## gaseous Si(NMe2)2(OH), name: bis(dimethylamido)(hydroxo)silicon
ωB97X-D3(BJ) results
highest Hirshfeld spin population on one dimethylamido ligand: 0.13
Hirshfeld spin population on the hydroxo ligand: 0.10

## gaseous Hf(NMe2)2(OH)2⁺, doublet, cation of: bis(dimethylamido)dihydroxohafnium
ωB97X-D3(BJ) results
highest Hirshfeld spin population on one dimethylamido ligand: 0.83
Hirshfeld spin population on each hydroxo ligand: 0.00